formula	space group	system	functional	remark	result
CsRbTeI6	F-43m	+4.5% uniaxial strain along [001]	PBEsol	-	ΔE vs. the undeformed cell 3.053 meV per atom; uniaxial stress σ (positive in tension) 0.532 GPa
CeMg	Pm-3m	uniaxial strain ε = +2.4% along [001]	PET-OMat-S (machine-learned potential)	-	ΔE vs. the undeformed cell 0.625 meV per atom; uniaxial stress σ (positive in tension) 0.306 GPa
Pt2CoNi2Al5	C2/m	uniaxial strain ε = +0.8% along [010]	PET-OMat-S (machine-learned potential)	-	ΔE vs. the undeformed cell 0.372 meV per atom; uniaxial stress σ (positive in tension) 1.094 GPa
SiC	Imm2	-4.5% biaxial strain in the (001) plane, other dimensions held	Tersoff (force field)	doubtful: it relaxed to a cell whose proportions differ from the given one's by over 8%	ΔE vs. the undeformed cell 342.8 meV per atom; average in-plane normal stress (+ tensile, − compressive) -130.5 GPa
MoSeTe	-	ultrathin sheet, εyy = +1.5%, other strain components zero, y in-plane and ⊥ shortest lattice vector	PET-OMat-S (machine-learned potential)	-	ΔE vs. the undeformed cell 2.186 meV per atom; uniaxial stress (tension positive) 1.338 N/m
cubic K2SiF6	Fm-3m	uniaxial strain ε = +3% along [111]	r2SCAN	-	ΔE vs. the undeformed cell 1.244 meV per atom; uniaxial stress σ (positive in tension) 0.923 GPa
Sc2InGaO6	Cm	(001) plane strained biaxially by +2.4%	SevenNet-0+D3(BJ) (machine-learned potential)	-	ΔE vs. the undeformed cell 8.012 meV per atom; average in-plane normal stress (+ tensile, − compressive) 4.425 GPa
WSSe	-	ultrathin sheet, biaxially strained in plane by +2.4%	PBEsol	-	ΔE vs. the undeformed cell 16.80 meV per atom; mean in-plane 2D stress (positive = tensile) 3.675 N/m